Calculated properties

Within DFT (r2SCAN), SrZnAl₃ (space group #107) is found to have an unscreened Drude plasma frequency ħω_p of 4.59 eV, a minimum unscreened plasma energy over polarizations of 2.44 eV, a lowest plasmon energy of 12.74 eV, a solar absorptance at zero transmittance of 41 %, a daylight transmittance of a 10 nm film of 17 % and a hyperbolic bandwidth of 0.00 eV.